Crystal  Space group  Theory  Maximum ρλ over the transport axes [×10⁻¹⁶ Ω m²]
La2YO3  P-3m1  r2SCAN  13.8